Calculated properties

We ran r²SCAN+rVV10 on a two-dimensional (2D) nanosheet of Tl2ReBr6 (C2/m) (2 layers thick) (remark: not the ground state) and found that its mean distance to the nearest neighbour is 2.689 Å, its height between the outermost atoms is 9.019 Å and its mean spacing of the layers is 6.089 Å.
We ran DFT (r2SCAN) on the (001) Pd2Ag5 surface (C2/c) (slab thickness = 11.0 Å) and found that its mean distance to the nearest neighbour is 2.781 Å, its distance between the film's outermost nuclei is 10.34 Å and its shortest distance between two atoms is 2.721 Å.
When a sheet of LuOBr (R-3m) (2 layers) is calculated with HSE06+D3, the mean distance to the nearest neighbour is 2.451 Å, the height between the outermost atoms is 16.61 Å and the mean spacing of the layers is 10.02 Å.
When the (101) VNi surface (P4/nmm) (slab thickness = 10.3 Å) is calculated with DFT (r2SCAN), the mean distance to the nearest neighbour is 2.413 Å, the distance between the film's outermost nuclei is 9.553 Å and the shortest distance between two atoms is 2.380 Å.
When the (010) CsVCl6 surface (C2/m) (slab thickness = 10.3 Å) is calculated with hybrid DFT (HSE06), the mean distance to the nearest neighbour is 2.413 Å, the distance between the film's outermost nuclei is 10.57 Å and the shortest distance between two atoms is 2.209 Å.
When the (110) surface of Ta5Mn4Fe (P4/mmm) (4.3 Å film) is calculated with DFT-PBEsol, the mean distance to the nearest neighbour is 2.433 Å, the distance between the film's outermost nuclei is 2.203 Å and the shortest distance between two atoms is 2.421 Å.
When the (100) surface of ZrTiSi (P4/nmm) (5.6 Å film) is calculated with DFT (r2SCAN), the mean distance to the nearest neighbour is 2.642 Å, the distance between the film's outermost nuclei is 3.921 Å and the shortest distance between two atoms is 2.592 Å.
When the (11-20) HgGa4P4Se surface (R3m) (slab thickness = 5.8 Å) is calculated with hybrid DFT (HSE06), the mean distance to the nearest neighbour is 2.359 Å, the distance between the film's outermost nuclei is 4.697 Å and the shortest distance between two atoms is 2.318 Å.
We ran DFT (r2SCAN) on the (100) CaSc2Pd2 surface (P4/mbm) (slab thickness = 7.8 Å) and found that its mean distance to the nearest neighbour is 2.698 Å, its distance between the film's outermost nuclei is 5.742 Å and its shortest distance between two atoms is 2.640 Å.
When the (001) Pd5Al2 surface (C2/c) (slab thickness = 7.1 Å) is calculated with DFT (r2SCAN), the mean distance to the nearest neighbour is 2.460 Å, the distance between the film's outermost nuclei is 5.972 Å and the shortest distance between two atoms is 2.393 Å.
We ran DFT-PBEsol on a (110) film of VNi5 (about 9 Å thick ({311} on the underlying cubic axes), with Co for the outermost Ni) (remark: doubtful) and found that its mean distance to the nearest neighbour is 2.398 Å, its height between the outermost atoms is 8.197 Å and its distance from a replaced site to the nearest atom of the rest of the film is 2.367 Å.
When the (0001) eta-TiNi3 surface (slab thickness = 6.2 Å) is calculated with DFT (r2SCAN), the mean distance to the nearest neighbour is 2.478 Å, the distance between the film's outermost nuclei is 4.047 Å and the shortest distance between two atoms is 2.465 Å.